First-principles data

Compound  Symmetry  System  Functional  Result
Mg₃Y₃Au₂Ag  No. 189  -  r2SCAN meta-GGA  lattice parameter along the a axis 7.652 Å; unit-cell parameter c 4.056 Å; density 6.792 g cm⁻³; mean nearest-neighbour (NN) spacing 2.907 Å; mean nearest-neighbour (NN) distance of magnesium for a coordination number of 12 3.189 Å
InAl₂BP₄  No. 6  Si replacing P (site 4 of 4), 1 in every 16 substituted  r2SCAN meta-GGA  lattice parameter along the a axis 6.632 Å; unit-cell parameter b 3.740 Å; unit-cell parameter c 6.707 Å; mean dopant–neighbour distance over the 4 closest atoms 2.372 Å; relative variation of the volume per atom 0.078 %
PtNi₂Cu₄  No. 160  Co replacing Cu (next to 6 Cu, 3 Ni and 3 Pt), 25% Co-doped  DFT (PBEsol)  lattice parameter along the a axis 2.569 Å; unit-cell parameter c 42.91 Å; mean dopant–neighbour distance over the 12 closest atoms 2.548 Å; relative variation of the volume per atom -0.829 %
RhPt2B  Pmmn  -  r2SCAN meta-GGA  lattice parameter along the a axis 2.794 Å; unit-cell parameter b 7.782 Å; unit-cell parameter c 4.808 Å; density 16.01 g cm⁻³; mean nearest-neighbour (NN) spacing 2.130 Å; minimum interatomic distance 2.085 Å
Pb8Se3Te5  Pmm2  -  r2SCAN meta-GGA  lattice parameter along the a axis 4.527 Å; unit-cell parameter b 9.053 Å; unit-cell parameter c 12.96 Å
ordered Hf₀.₅Ti₁.₅Al  No. 164  Ga replacing Al, 1 in every 12 substituted  r2SCAN meta-GGA  lattice parameter along the a axis 4.596 Å; unit-cell parameter c 5.652 Å; mean dopant–neighbour distance over the 11 closest atoms 2.871 Å; relative variation of the volume per atom -0.145 %
WMo₂Se₆  No. 8  -  r²SCAN+D3(BJ)  lattice parameter along the a axis 13.14 Å; unit-cell parameter b 3.305 Å; unit-cell parameter c 10.03 Å; density 7.646 g cm⁻³; mean nearest-neighbour (NN) spacing 2.526 Å; ∠(a, c) of the conventional cell 122.1 degrees
ScTiNi  Pnma  -  r2SCAN meta-GGA  lattice parameter along the a axis 6.275 Å; unit-cell parameter b 4.335 Å; unit-cell parameter c 7.380 Å; density 5.014 g cm⁻³; mean nearest-neighbour (NN) spacing 2.409 Å; minimum interatomic distance 2.335 Å
ScAgTl₂F₆  No. 87  Hg replacing Tl, 1 in every 6 substituted  HSE06 hybrid DFT  lattice parameter along the a axis 6.237 Å; unit-cell parameter c 8.984 Å; mean dopant–neighbour distance over the 8 closest atoms 2.931 Å; relative variation of the volume per atom -0.870 %
ScAlN2  C2/m  Si substituting for Al (site 3 of 3), 1 in 8  r2SCAN meta-GGA  lattice parameter along the a axis 13.39 Å; unit-cell parameter b 3.000 Å; unit-cell parameter c 10.04 Å; mean dopant–neighbour distance over the 6 closest atoms 2.030 Å; relative variation of the volume per atom -0.624 %
Cu5Zn2Al  I4/mmm  -  r2SCAN meta-GGA  lattice parameter along the a axis 3.735 Å; unit-cell parameter c 14.05 Å; density 8.054 g cm⁻³; mean nearest-neighbour (NN) spacing 2.555 Å; minimum interatomic distance 2.554 Å
Zr3SnN  Cmcm  Ti substituting for Sn, 1 in 6  r2SCAN meta-GGA  lattice parameter along the a axis 3.385 Å; unit-cell parameter b 11.96 Å; unit-cell parameter c 9.063 Å; mean dopant–neighbour distance over the 8 closest atoms 2.963 Å; relative variation of the volume per atom -0.206 %
Ta₃Ni  No. 223  Fe replacing Ni, 1 in every 8 substituted  r2SCAN meta-GGA  lattice parameter along the a axis 5.062 Å; mean dopant–neighbour distance over the 12 closest atoms 2.813 Å; relative variation of the volume per atom -0.123 %
LaBiAl₂O₆  No. 44  Si replacing Bi, 1 in every 4 substituted  HSE06 hybrid DFT  lattice parameter along the a axis 5.352 Å; unit-cell parameter b 7.409 Å; unit-cell parameter c 5.475 Å; relative variation of the volume per atom -0.698 %
ordered Sn₀.₂Si₀.₈  No. 8  B replacing Si (site 2 of 5), 1 in every 24 substituted  r2SCAN meta-GGA  lattice parameter along the a axis 6.842 Å; unit-cell parameter b 19.91 Å; unit-cell parameter c 3.941 Å; mean dopant–neighbour distance over the 4 closest atoms 2.089 Å; relative variation of the volume per atom -3.107 %
Ge₃Si₁₁  No. 8  Mg replacing Si (site 4 of 11), 9.09% Mg-doped  r2SCAN meta-GGA  lattice parameter along the a axis 17.69 Å; unit-cell parameter b 3.859 Å; unit-cell parameter c 9.643 Å; mean dopant–neighbour distance over the 4 closest atoms 2.627 Å; relative variation of the volume per atom 4.293 %
TaSi₄C₅  No. 156  Ga replacing Ta, 1 in every 4 substituted  r2SCAN meta-GGA  lattice parameter along the a axis 3.119 Å; unit-cell parameter c 13.07 Å; mean dopant–neighbour distance over the 4 closest atoms 2.029 Å; relative variation of the volume per atom -0.921 %
Ni₂CuAl₄  No. 12  -  DFT (PBEsol)  lattice parameter along the a axis 4.108 Å; unit-cell parameter b 4.109 Å; unit-cell parameter c 21.63 Å; ∠(a, c) of the conventional cell 95.19 degrees
In₄GaP₃Sb₂  No. 22  Bi replacing Sb, 1 in every 6 substituted  r2SCAN meta-GGA  lattice parameter along the a axis 6.070 Å; unit-cell parameter b 6.071 Å; unit-cell parameter c 30.59 Å; mean dopant–neighbour distance over the 4 closest atoms 2.827 Å; relative variation of the volume per atom 0.596 %
ScTl₂BiS₄  No. 10  Cl replacing S (6-fold site), 1 in every 16 substituted  r2SCAN meta-GGA  lattice parameter along the a axis 6.906 Å; unit-cell parameter b 3.888 Å; unit-cell parameter c 7.930 Å; mean dopant–neighbour distance over the 6 closest atoms 3.111 Å; relative variation of the volume per atom 1.107 %
ReSSe  No. 119  Br replacing S, 1 in every 8 substituted  r2SCAN meta-GGA  lattice parameter along the a axis 6.883 Å; unit-cell parameter c 9.740 Å; mean dopant–neighbour distance over the 3 closest atoms 2.542 Å; relative variation of the volume per atom 1.009 %
copper(II) tantalate (CuTa₂O₆)  No. 44  Co replacing Cu, 1 in every 4 substituted  r2SCAN meta-GGA  lattice parameter along the a axis 5.647 Å; unit-cell parameter b 7.438 Å; unit-cell parameter c 5.170 Å; mean dopant–neighbour distance over the 5 closest atoms 2.061 Å; relative variation of the volume per atom 0.002 %
half-Heusler ZrPdGe  -  Ni replacing Pd, 1 in every 16 substituted  r2SCAN meta-GGA  lattice parameter along the a axis 6.117 Å; mean dopant–neighbour distance over the 8 closest atoms 2.577 Å; relative variation of the volume per atom -0.783 %
Hf₄Pt₃Au  No. 6  Pd replacing Au, 1 in every 4 substituted  r2SCAN meta-GGA  lattice parameter along the a axis 5.449 Å; unit-cell parameter b 4.369 Å; unit-cell parameter c 6.340 Å; mean dopant–neighbour distance over the 11 closest atoms 2.913 Å; relative variation of the volume per atom -0.445 %